The model's 10 O atoms bonded to two Al and one Ga in the amorphous Al2O3 in a stack of Al2O3/Al0.25Ga0.75N(0001) was studied in PBEsol on HSE06 geometries (remark: atoms' shifts narrowly missed their lab check; one small model of the interface; the glass has partly ordered), where its mean O 1s chemical shift (initial state) from the average binding energy in the bulk-like region of the amorphous Al2O3 equals 0.15 eV, its minimum O 1s binding energy shift without final-state screening, measured from the average line inside the amorphous Al2O3 equals -0.37 eV and its maximum initial-state O 1s binding energy minus the corresponding average inside the amorphous Al2O3 equals 0.75 eV.